Calculated properties

monoclinic CSi<sub>6</sub>Sn<sub>3</sub> (Cm, monoclinic) by r²SCAN (remark: doubtful: the cell and its end members may not have kept one structure) => formation energy referenced to the Cm phases of Sn<sub>2</sub>Si<sub>3</sub> and C<sub>2</sub>Si<sub>3</sub> 1.208 meV per atom